Calculations on beta-tin (space group I41/amd) (-0.8% biaxial strain in the (100) plane) with LDA yield a lowest zone-center optical phonon frequency (negative if imaginary) of 47.12 cm⁻¹.

Calculations on NiAs-type magnesium telluride (+1% biaxial strain in the (0001) plane) with r2SCAN+D3(BJ)-ATM yield a lowest zone-center optical phonon frequency (negative if imaginary) of 94.47 cm⁻¹, a relative permittivity εr (electronic contribution, averaged over directions) of 7.602, a long-wavelength index of refraction (isotropic average) of 2.757 and a birefringence Δn (ne − no) of 0.002.

Calculations on B2 MnNi (+4.5% uniaxial strain along [001]) with r²SCAN yield a lowest zone-center optical phonon frequency (negative if imaginary) of 253.4 cm⁻¹.

Calculations on AlZr2Mg (space group P4/mmm) with BEEF-vdW yield a lowest zone-center optical phonon frequency (negative if imaginary) of 110.8 cm⁻¹.

With HSE06, we obtain for cadmium tin phosphide chalcopyrite (+4.5% shear strain between [001] and [100]) a lowest zone-center optical phonon frequency (negative if imaginary) of 62.13 cm⁻¹.

With PBEsol, we obtain for Ga2InScN4 (space group C2/m) a lowest zone-center optical phonon frequency (negative if imaginary) of 123.3 cm⁻¹, a κl,avg (300 K) of 7.262 W m⁻¹ K⁻¹ and an isotropic average of the lattice thermal conductivity tensor at 300 K in the absence of isotopic disorder of 7.279 W m⁻¹ K⁻¹.

With PBEsol+U, we obtain for Zn6HfO8 (space group Fm-3m) a lowest zone-center optical phonon frequency (negative if imaginary) of 51.59 cm⁻¹, a relative permittivity εr (electronic contribution, averaged over directions) of 4.983, a long-wavelength index of refraction (isotropic average) of 2.232 and a birefringence Δn (ne − no) of 0.000.

With PET-OMat-S (machine-learned potential), we obtain for PdIrGeSi (space group Pmn21) a lowest zone-center optical phonon frequency (negative if imaginary) of 85.33 cm⁻¹.

Calculations on SnCd2S2Se (space group P3m1) with PET-OMat-S (machine-learned potential) yield a lowest zone-center optical phonon frequency (negative if imaginary) of 23.24 cm⁻¹.

Calculations on wurtzite gallium phosphide (space group P63mc) (at 2 GPa) with PBEsol+D4 yield a lowest zone-center optical phonon frequency (negative if imaginary) of 69.51 cm⁻¹, a relative permittivity εr (electronic contribution, averaged over directions) of 10.19 and a long-wavelength index of refraction (isotropic average) of 3.191. Experiment gives GaP (F-43m) at ambient pressure an electronic permittivity of 9.084 (single crystal). Experiment gives GaP (sphalerite, F-43m) at ambient pressure a refractive index of 3.37.

Calculations on PbBaI (space group R-3m) (+3% uniaxial strain along [11-20]) with rVV10 yield a lowest zone-center optical phonon frequency (negative if imaginary) of 38.06 cm⁻¹.

Calculations on IrCuBa2Ge6 (space group Amm2) with MACE-MPA-0 (machine-learned potential) yield a lowest zone-center optical phonon frequency (negative if imaginary) of 68.50 cm⁻¹.

Calculations on Au2Pt4CdMg5 (space group I4/mmm) (at 10 GPa) with PBEsol yield a lowest zone-center optical phonon frequency (negative if imaginary) of 72.38 cm⁻¹.

Calculations on TlCaSbBr2Cl4 (space group C2) (+3% uniaxial strain along [001], other dimensions held) with PBEsol yield a lowest zone-center optical phonon frequency (negative if imaginary) of 26.43 cm⁻¹, a relative permittivity εr (electronic contribution, averaged over directions) of 3.754 and a long-wavelength index of refraction (isotropic average) of 1.938.

Calculations on nickel dioxide (NiO2) (space group P63mc) (+0.75% biaxial strain in the (0001) plane) with HSE06+D3 yield a lowest zone-center optical phonon frequency (negative if imaginary) of 25.38 cm⁻¹.

With HSE06, we obtain for wurtzite-stannite CdCu2SiSe4 (+3% uniaxial strain along [010]) a lowest zone-center optical phonon frequency (negative if imaginary) of 43.81 cm⁻¹.

With AM05, we obtain for Hg2Mg2S3Te (space group Cmmm) a lowest zone-center optical phonon frequency (negative if imaginary) of 45.20 cm⁻¹.

With PBEsol, we obtain for NiRh4 (space group I4/m) (at 5 GPa) a lowest zone-center optical phonon frequency (negative if imaginary) of 168.2 cm⁻¹.

Calculations on CdZnMg3 (space group Imm2) (at 1.5 GPa) with PET-OMat-S (machine-learned potential) yield a lowest zone-center optical phonon frequency (negative if imaginary) of 23.27 cm⁻¹.

Calculations on GeSi5C2 (space group P3m1) with r²SCAN yield a lowest zone-center optical phonon frequency (negative if imaginary) of 83.24 cm⁻¹.

Calculations on VTlK2Se4 (space group I-42m) (-2% uniaxial strain along [001]) with PET-OMat-S+D3(BJ) (machine-learned potential) yield a lowest zone-center optical phonon frequency (negative if imaginary) of 39.67 cm⁻¹.

With PBEsol, we obtain for PbCaSO6 (space group P312) a lowest zone-center optical phonon frequency (negative if imaginary) of 62.20 cm⁻¹, a relative permittivity εr (electronic contribution, averaged over directions) of 4.391, a long-wavelength index of refraction (isotropic average) of 2.095 and a birefringence Δn (ne − no) of -0.407.

With GAM, we obtain for WO2 (space group Fm-3m) a lowest zone-center optical phonon frequency (negative if imaginary) of -198.4 cm⁻¹.

With WC, we obtain for RbCsH2I4 (space group I422) a lowest zone-center optical phonon frequency (negative if imaginary) of 19.25 cm⁻¹.

With PBEsol, we obtain for Ga4HgP4S (space group R3m) a lowest zone-center optical phonon frequency (negative if imaginary) of 29.00 cm⁻¹.

Calculations on Hg2SeTe (space group R3m) (+3% biaxial strain in the (11-20) plane) with r²SCAN yield a lowest zone-center optical phonon frequency (negative if imaginary) of 18.55 cm⁻¹.

With r²SCAN, we obtain for GaCsPH (space group P3m1) a lowest zone-center optical phonon frequency (negative if imaginary) of 71.73 cm⁻¹, a relative permittivity εr (electronic contribution, averaged over directions) of 6.256 and a long-wavelength index of refraction (isotropic average) of 2.501.

With SevenNet-0 (machine-learned potential), we obtain for ZnAgRhY (space group F-43m) a lowest zone-center optical phonon frequency (negative if imaginary) of 66.36 cm⁻¹.

With PBEsol, we obtain for SbAlPAs (space group R3m) a lowest zone-center optical phonon frequency (negative if imaginary) of -36.80 cm⁻¹.

With SevenNet-l3i5 (machine-learned potential), we obtain for Ga3InPSb2As (space group Pmm2) a lowest zone-center optical phonon frequency (negative if imaginary) of 56.46 cm⁻¹.

With PET-MAD-S 1.6 (machine-learned potential), we obtain for Ag3Zr2 (space group P4/nmm) (-2% biaxial strain in the (100) plane) a lowest zone-center optical phonon frequency (negative if imaginary) of 48.71 cm⁻¹.

With MACE-MPA-0 (machine-learned potential), we obtain for CoRhCaP2 (space group I-4m2) a lowest zone-center optical phonon frequency (negative if imaginary) of 115.1 cm⁻¹.